Ba1 Pd1 Zn2 (001) (Cmcm, no. 63), 11.3 Å thick film; DFT-HSE06 (remark: doubtful: it includes the strain energy of another functional's geometry); surface energy 0.67 J m-2
Mg2 Ni1 O3 (11-20) (P-3m1, no. 164), 7.5 Å thick film; HISS; magnetic moment per atom 0.33 μB/atom
Ir1 Ni1 (001) (I4_1/amd, no. 141), 7.5 Å thick film; DFT-r2SCAN; mean nearest-neighbour distance 2.555 Å; extent of the slab's atomic coordinates along the surface normal 5.563 Å; separation of the closest pair of atoms 2.549 Å
Ag2 Au1 In2 Pd2 (C2/m, no. 12); MACE-MPA-0 (machine-learned potential) (remark: without LO-TO splitting); highest phonon wavenumber at q = 0 (without LO–TO splitting) 148 1/cm
Cl6 Pd1 Tl2 (111) (Fm-3m, no. 225), 11.2 Å thick film; HSE03; theoretical bandgap 2.26 eV
Cu4 Ge1 (P4/nbm, no. 125); PET-OMAD-S (machine-learned potential) (remark: doubtful: it relaxed to a cell whose proportions differ from the given one's by over 8%); elastic modulus C44 1.13 GPa; Poisson's ratio ν_H in the Hill approximation 0.446
As2 In5 P2 Sb1 (010) (Cm, no. 8), 6.5 Å thick film; DFT-HSE06; mean nearest-neighbour distance 2.589 Å; extent of the slab's atomic coordinates along the surface normal 5.165 Å; separation of the closest pair of atoms 2.514 Å
Al4 Ca1 Ir1 Si2 (P4/mmm, no. 123), calcium-site strontium (Sr_{Ca}), 1 in every 4 substituted; rMS-RPBEl; density of states within about 0.4 eV of the Fermi energy 0.211 states/eV per atom